| compound | symmetry | functional | remark | result |
|---|---|---|---|---|
| AuK$_{4}$RbSb$_{2}$ | R-3m | r²SCAN | - | orientationally averaged effective hole mass (harmonic average) 0.802 m_0 |
| YTl2BiSe3S | Pm | r²SCAN | - | orientationally averaged effective hole mass (harmonic average) 0.416 m_0; maximum phonon frequency at Γ (simulation cell) 221.6 cm-1; YTl$_{2}$BiS$_{4}$–YTl$_{2}$BiSe$_{4}$ mixing energy (P2/m endmembers as reference) -1.041 meV/atom |
| Mg$_{5}$STe$_{4}$ | Imm2 | PBEsol | - | orientationally averaged effective hole mass (harmonic average) 0.593 m_0; Hill-averaged shear modulus G$_{H}$ 12.67 GPa; E$_{Hill}$ 34.29 GPa; isotropic Poisson ratio (VRH) 0.354; isotropic aggregate V$_{P}$ 3.956 km s⁻¹ |
| Li2SrSnTe4 | I-42m | PBEsol | - | orientationally averaged effective hole mass (harmonic average) 0.422 m_0; Hill-averaged shear modulus G$_{H}$ 12.32 GPa; E$_{Hill}$ 32.14 GPa; elastic modulus C$_{11}$ 50.61 GPa; elastic modulus C$_{12}$ 21.63 GPa; elastic modulus C$_{13}$ 18.81 GPa |
| Rb4AgH5 | R-3m | r2SCAN+D3(BJ)-ATM | - | orientationally averaged effective hole mass (harmonic average) 1.186 m_0 |
| MoS$_{2}$Se$_{2}$W | P-6m2 | BEEF-vdW | doubtful | orientationally averaged effective hole mass (harmonic average) 1.066 m_0 |
| S$_{2}$TeY$_{2}$ | P-3m1 | PBEsol | - | orientationally averaged effective hole mass (harmonic average) 0.356 m_0; Hill-averaged shear modulus G$_{H}$ 25.04 GPa; E$_{Hill}$ 66.74 GPa; elastic modulus C$_{11}$ 93.95 GPa; elastic modulus C$_{12}$ 59.30 GPa |
| Br$_{4}$ClIY$_{2}$ | Cm | r2SCAN+D3(BJ) | - | orientationally averaged effective hole mass (harmonic average) 1.683 m_0 |
| Co$_{2}$NbSi$_{2}$Ta | P-4m2 | PBEsol | doubtful | orientationally averaged effective hole mass (harmonic average) 0.600 m_0 |
| Ba$_{2}$PtSe | R-3m | TASK | - | orientationally averaged effective hole mass (harmonic average) 0.628 m_0 |
| AsBa$_{3}$H$_{3}$Mg$_{3}$P$_{2}$ | R3 | SG4 | - | orientationally averaged effective hole mass (harmonic average) 0.544 m_0 |
| Na2Bi2O2SSe | P4mm | rev-vdW-DF2 | - | orientationally averaged effective hole mass (harmonic average) 0.738 m_0 |
| Bi2OSe2 | C2/m | rVV10 | - | orientationally averaged effective hole mass (harmonic average) 1.373 m_0; Hill-averaged shear modulus G$_{H}$ 11.65 GPa; E$_{Hill}$ 30.78 GPa; isotropic Poisson ratio (VRH) 0.322 |
| PbSeSnTe$_{3}$Zn$_{2}$ | Pm | r²SCAN | - | orientationally averaged effective hole mass (harmonic average) 0.321 m_0 |
| RbK2Cu3AsP | R3m | r²SCAN | - | orientationally averaged effective hole mass (harmonic average) 0.858 m_0; maximum phonon frequency at Γ (simulation cell) 360.2 cm-1; RbK$_{2}$Cu$_{3}$As$_{2}$–RbK$_{2}$Cu$_{3}$P$_{2}$ mixing energy (R-3m endmembers as reference) 0.192 meV/atom |
| Al3NP2 | Imm2 | r²SCAN | - | orientationally averaged effective hole mass (harmonic average) 0.496 m_0 |